First-principles data

PbCd2STe2 (P3m1) by sX-LDA => theoretical minimum vertical band gap 1.735 eV
LiCaAs(100) (P4/nmm), 10.5 Å slab by HISS => theoretical minimum vertical band gap 1.527 eV